First-principles data

PET-OMat-S+D3(BJ) (machine-learned potential) predicts that ordered Mg0.25Zn0.75O (#121) (+3% biaxial strain in the (100) plane, other dimensions held) has a lowest optical phonon at the zone centre (negative if imaginary) of 136.4 cm⁻¹.

DFT-r2SCAN predicts that rocksalt lithium chloride (+2% biaxial strain in the (001) plane, other dimensions held) has a lowest optical phonon at the zone centre (negative if imaginary) of 148.0 cm⁻¹, a mean electronic relative permittivity of 2.778, a long-wavelength refractive index (mean over directions) of 1.667 and a birefringence (extraordinary less ordinary index) of -0.003. When unstrained LiCl (Fm-3m) is measured, the refractive index is 1.662 (at 589 nm, 298 K). When unstrained LiCl (NaCl type, Fm-3m) is measured, the electronic permittivity is 2.7 (infrared reflectivity oscillator fit).

optB88-vdW predicts that ordered Ta0.5Nb0.5Ir (#123) has a lowest optical phonon at the zone centre (negative if imaginary) of 82.98 cm⁻¹.

PET-OMat-S (machine-learned potential) gives Cd5HgTe6 (#156) a lowest optical phonon at the zone centre (negative if imaginary) of 16.60 cm⁻¹.

DFT-PBEsol predicts that double perovskite barium yttrium niobate (+1% biaxial strain in the (111) plane) has a lowest optical phonon at the zone centre (negative if imaginary) of -92.31 cm⁻¹.

PET-OMat-S (machine-learned potential) predicts that FeSi-type cobalt monosilicide (-1% biaxial strain in the (001) plane) has a lowest optical phonon at the zone centre (negative if imaginary) of 185.2 cm⁻¹.

Tersoff (force field) gives wurtzite SiGe (P63mc) (-3% uniaxial strain along [11-20]) a lowest optical phonon at the zone centre (negative if imaginary) of 126.5 cm⁻¹.

DFT (LDA) gives an atomically thin sheet of molybdenum(IV) telluride (MoTe2) (-0.5% biaxial strain in its plane) a lowest optical phonon at the zone centre (negative if imaginary) of 119.7 cm⁻¹.

PET-OMat-S+D3(BJ) (machine-learned potential) predicts that Na2CoGaO4 (#12) (+0.8% uniaxial strain along [010]) has a lowest optical phonon at the zone centre (negative if imaginary) of 180.4 cm⁻¹.

MACE-MPA-0 (machine-learned potential) predicts that Li6O2ClBr (#123) (+1.2% uniaxial strain along [001]) has a lowest optical phonon at the zone centre (negative if imaginary) of 100.9 cm⁻¹.

GFN1-xTB (tight binding) gives HfSi4C5 (I-4) a lowest optical phonon at the zone centre (negative if imaginary) of 141.2 cm⁻¹.

GFN1-xTB (tight binding) gives ordered In0.5Ga0.5N (#156) a lowest optical phonon at the zone centre (negative if imaginary) of 78.80 cm⁻¹.